Simulation summary

In experiments on Ag (Fm-3m), the work function is 4.3 eV (bulk). We ran r2SCAN on 4H hexagonal Ag(10-10) and found that its work function φ is 4.3 eV.

When GeVO<sub>4</sub> (space group Cmmm) is calculated with r2SCAN+U, the cell volume per atom is 10 Å^3/atom.

We ran r2SCAN on C<sub>6</sub>H<sub>9</sub>AsO<sub>6</sub> (space group R3c) and found that its crystal density is 1.76 g/cm³, its ΔE vs. competing phases is 139 meV/atom and its cohesive energy per atom is 4.58 eV/atom.

When LuNiGa (space group Pnma) is calculated with r2SCAN, the modulus of rigidity is 37 GPa and the Young's modulus is 100 GPa.

When Co<sub>13</sub>Ir<sub>2</sub>(212) (space group P-1) is calculated with r2SCAN, the work function φ is 5.1 eV.

We ran r2SCAN on Sr<sub>2</sub>AlNbO<sub>6</sub> (space group Fm-3m) and found that its E<sub>form</sub> is -3.3 eV/atom.

We ran r2SCAN with spin-orbit coupling on Cu<sub>2</sub>CdGeTeS<sub>3</sub> (space group Cm) and found that its CB-edge spin splitting Δ<sub>c</sub> from r2SCAN is 8 meV, its r2SCAN k-linear spin-splitting coefficient at the CBM is 0.49 eV Å, its Rashba character of the spin texture around the conduction band minimum in r²SCAN is 99 %, its fraction of the CBM spin texture along a single axis (r2SCAN) is 59 %, its overall weight of one spin axis in the CB-edge spin texture with the r2SCAN meta-GGA is 59 % and its valley splitting at the valence band maximum (r2SCAN) is 0.000 meV.

When SrPt<sub>3</sub>Cu<sub>2</sub> (space group P6/mmm) is calculated with PBEsol, the crystal density is 12.97 g/cm³ and the density of states at the Fermi energy is 0.55 per eV per atom.

We ran r2SCAN on ZrS (space group P4/nmm) and found that its magnetic moment is 0.0 Bohr magnetons per atom.

When Ga24ReB7N32 (space group P1) is calculated with r2SCAN, the magnetic moment is 0.0 Bohr magnetons per atom.

We ran r2SCAN on Ti<sub>5</sub>Sn (space group Cmmm) and found that its crystal density is 5.52 g/cm³, its ΔE vs. competing phases is 19 meV/atom, its cohesive energy per atom is 4.66 eV/atom and its density of states at the Fermi energy is 0.60 per eV per atom.

When Ag<sub>2</sub>GeTe<sub>2</sub>S (space group Cmc2<sub>1</sub>) is calculated with r2SCAN+rVV10, the calculated minimum direct band gap is 0.47 eV.

We ran r2SCAN+rVV10 on the (110) surface of CsKSnBi (space group Pbcm) and found that its work function φ is 1.7 eV.

We ran r2SCAN on NbMo(310) (space group Pm-3m) and found that its surface energy σ is 3.1 J m-2.

We ran r2SCAN on ZrFe<sub>5</sub>Si<sub>3</sub> (space group P6<sub>3</sub>/m) and found that its crystal density is 6.44 g/cm³, its ΔE vs. competing phases is 69 meV/atom, its cohesive energy per atom is 5.12 eV/atom and its density of states at the Fermi energy is 0.53 per eV per atom.

We ran PBEsol on L12 ScPt<sub>3</sub>(110) and found that its surface energy σ is 2.4 J m-2.

We ran r2SCAN+U on CaLaMnNbO6 (space group Pc) and found that its modulus of rigidity is 65 GPa and its Young's modulus is 171 GPa.

We ran r2SCAN+rVV10 on KAu<sub>6</sub>In<sub>4</sub> (space group P-6m2) and found that its E<sub>form</sub> is -0.2 eV/atom.

When TlTaWO<sub>6</sub> (space group Ima2) is calculated with r2SCAN+rVV10, the calculated energy band gap is 3.7 eV.

When SrNi<sub>2</sub>Al<sub>9</sub> (space group P6/mmm) is calculated with r2SCAN, the crystal density is 3.55 g/cm³, the ΔE vs. competing phases is -4 meV/atom, the cohesive energy per atom is 4.01 eV/atom and the density of states at the Fermi energy is 0.30 per eV per atom.

We ran r2SCAN, against HSE06's band edges on Co<sub>i</sub> in CdZnSi<sub>2</sub>P<sub>4</sub> (space group I-4) and found that its donor CTL below the CB minimum is 1.14 eV, its acceptor level above the VBM is 1.70 eV and its deepest defect level measured from the nearest band edge is 0.99 eV.

We ran r2SCAN on YMoN<sub>2</sub>(10-12) (space group P6<sub>3</sub>/mmc) and found that its surface energy σ is 0.4 J m-2.

When TiGeO<sub>4</sub> (space group Cmmm) is calculated with r2SCANh, the calculated minimum direct band gap is 2.64 eV, the crystal density is 5.22 g/cm³ and the ΔE vs. competing phases is 18 meV/atom.

When Zr<sub>3</sub>Zn<sub>3</sub>N (space group Fd-3m) is calculated with PBEsol, the cell volume per atom is 15 Å^3/atom.

When NiIrP (space group Pnma) is calculated with r2SCAN, the B<sub>0</sub> is 229 GPa.

When CsPrHgSe<sub>3</sub>(010) (space group Cmcm) is calculated with r2SCAN+rVV10 (remark: 4f levels left out), the semilocal EA is 1.68 eV and the VBM depth below vacuum (semi-local functional) is 3.40 eV.

When LaBiO<sub>2</sub>I<sub>2</sub>(001) (space group Pmma) is calculated with band alignment in G0W0 (on r2SCAN's bands), the G0W0 ionization potential of the most stable surface is 7.81 eV and the G0W0 electron affinity is 3.69 eV.

When CsCl-type TiOs is calculated with r2SCAN, the magnetic moment is 0.0 Bohr magnetons per atom.

We ran r2SCAN+rVV10 on Pb3SnSe4 (space group Pm-3m) and found that its crystal density is 7.70 g/cm³, its ΔE vs. competing phases is 15 meV/atom, its cohesive energy per atom is 3.55 eV/atom and its density of states at the Fermi energy is 0.01 per eV per atom.

When HgTe(110) (space group F-43m) is calculated with r2SCAN+rVV10, the surface energy σ is 0.3 J m-2.

We ran r2SCANh on Sr<sub>8</sub>PbCu<sub>7</sub>F<sub>32</sub> (space group Immm) and found that its E<sub>form</sub> is -3.1 eV/atom.

We ran r2SCAN on alumotantite (AlTaO<sub>4</sub>) and found that its effective static dielectric constant seen by a point charge is 30.9.